Computed values

r²SCAN gives ZrMo [P4/nmm] a permittivity at 633 nm (ε1) of 0.71 and a permittivity at 633 nm (ε2) of 30.
r²SCAN predicts that monoclinic Pd2Zn [#10] has a permittivity at 633 nm (ε1) of -9.7 and a permittivity at 633 nm (ε2) of 19.
r²SCAN predicts that Y3Pd2Au [Cmmm] has a permittivity at 633 nm (ε1) of -4.8 and a permittivity at 633 nm (ε2) of 8.5.
r²SCAN gives trigonal Co2Ni7 [#162] a permittivity at 633 nm (ε1) of -12 and a permittivity at 633 nm (ε2) of 23.
r²SCAN gives tetragonal Ag4In8Sr [#139] a permittivity at 633 nm (ε1) of -23 and a permittivity at 633 nm (ε2) of 24.
r²SCAN gives tetragonal CN4Ti8 [#115] a permittivity at 633 nm (ε1) of -2.3 and a permittivity at 633 nm (ε2) of 19.
r²SCAN gives Hf6C2ON3 [C2/m] a permittivity at 633 nm (ε1) of -14 and a permittivity at 633 nm (ε2) of 8.4.
r²SCAN gives tetragonal Ga2Ta2V [#127] a permittivity at 633 nm (ε1) of 4.7 and a permittivity at 633 nm (ε2) of 19.
r²SCAN predicts that Ca2MgAg5 [I4/mmm] has a permittivity at 633 nm (ε1) of -9.1 and a permittivity at 633 nm (ε2) of 9.4.
r²SCAN gives monoclinic ordered Zr0.5Ti0.5Nb2 [#10] a permittivity at 633 nm (ε1) of -9.9 and a permittivity at 633 nm (ε2) of 20.
r²SCAN predicts that rhombohedral Au3Sb2 [#166] has a permittivity at 633 nm (ε1) of -33 and a permittivity at 633 nm (ε2) of 25.
r²SCAN predicts that orthorhombic Au5Si2Sr [#71] has a permittivity at 633 nm (ε1) of -5.7 and a permittivity at 633 nm (ε2) of 18.
r²SCAN gives tetragonal PtTaV2 [#131] a permittivity at 633 nm (ε1) of -3.8 and a permittivity at 633 nm (ε2) of 34.
r²SCAN gives Ti5Si [R32] a permittivity at 633 nm (ε1) of 3.8 and a permittivity at 633 nm (ε2) of 29.
r2SCAN+rVV10 gives monoclinic AsLa6Se5 [#12] a permittivity at 633 nm (ε1) of 0.61 and a permittivity at 633 nm (ε2) of 2.1.
r²SCAN gives orthorhombic B4Mn2W [#71] a permittivity at 633 nm (ε1) of 1.8 and a permittivity at 633 nm (ε2) of 22.
r²SCAN gives NdB4 [P4/mbm] a permittivity at 633 nm (ε1) of 1.2 and a permittivity at 633 nm (ε2) of 8.2.
r²SCAN gives orthorhombic Ga3SnY2 [#25] a permittivity at 633 nm (ε1) of -0.89 and a permittivity at 633 nm (ε2) of 39.
r2SCAN+rVV10 predicts that tetragonal Ba2NRh [#123] has a permittivity at 633 nm (ε1) of -0.73 and a permittivity at 633 nm (ε2) of 13.
r²SCAN gives orthorhombic CaZn [#63] a permittivity at 633 nm (ε1) of -11 and a permittivity at 633 nm (ε2) of 7.4.
r²SCAN gives Li4Cu2GaGe [P-4m2] a permittivity at 633 nm (ε1) of -12 and a permittivity at 633 nm (ε2) of 2.6.
r²SCAN gives orthorhombic In2Ir2MgRhY3 [#38] a permittivity at 633 nm (ε1) of -0.82 and a permittivity at 633 nm (ε2) of 16.
r2SCAN+rVV10 gives trigonal Ni2Te [#164] a permittivity at 633 nm (ε1) of -0.46 and a permittivity at 633 nm (ε2) of 16.
r²SCAN gives tetragonal Hf4NiPt [#97] a permittivity at 633 nm (ε1) of -5.7 and a permittivity at 633 nm (ε2) of 20.
r²SCAN predicts that tetragonal Ga9Mg2Zn [#123] has a permittivity at 633 nm (ε1) of -51 and a permittivity at 633 nm (ε2) of 21.
r²SCAN predicts that orthorhombic CuRh2W [#59] has a permittivity at 633 nm (ε1) of 9.4 and a permittivity at 633 nm (ε2) of 36.
r²SCAN predicts that rhombohedral MgSi2 [#166] has a permittivity at 633 nm (ε1) of 12 and a permittivity at 633 nm (ε2) of 6.6.
r²SCAN gives Ti3B3N [Cmcm] a permittivity at 633 nm (ε1) of 2.2 and a permittivity at 633 nm (ε2) of 22.
r²SCAN gives PdAgAu4 [C2/m] a permittivity at 633 nm (ε1) of -9.5 and a permittivity at 633 nm (ε2) of 12.
r²SCAN predicts that tetragonal FeTi2W [#123] has a permittivity at 633 nm (ε1) of -1.4 and a permittivity at 633 nm (ε2) of 18.
r²SCAN gives orthorhombic ThTl [#57] a permittivity at 633 nm (ε1) of -6.4 and a permittivity at 633 nm (ε2) of 26.
r²SCAN gives Au4GaAl [P4/mmm] a permittivity at 633 nm (ε1) of -11 and a permittivity at 633 nm (ε2) of 17.